Computed values

Within GGA-PBE, trigonal LaAlO3 (P3m1) is found to have a calculated band gap of 2.6 eV. Experiment gives LaAlO3 (phase not stated) a band gap of 5.8 eV.

Within PW91, trigonal LaYO3 (P-3m1) is found to have a calculated band gap of 4.0 eV.

Within HSE06@PBE, trigonal ordered GaTe0.25Se0.5S0.25 (P3m1) is found to have a calculated band gap of 1.2 eV.

Within GGA-PBE, orthorhombic Ag3In3AuSb (Pmm2) is found to have a calculated band gap of 0.0 eV.

Within PBE+D3, Al4B3P7 (Cm) (+0.5% biaxial strain in the (001) plane) is found to have a calculated band gap of 0.9 eV.

trigonal ordered MgS0.875Se0.125 (P3m1) (+1% axial strain in the [0001] direction) was studied in GGA-PBEsol, where its calculated band gap equals 2.6 eV.

tetragonal ordered BaHf0.5Zr0.5O3 (P4/mmm) was studied in GGA-PBEsol, where its calculated band gap equals 3.2 eV.

trigonal Co2Ni2PbGe (P3m1) (pressure: 10 GPa) was studied in GGA-PBE, where its calculated band gap equals 0.0 eV.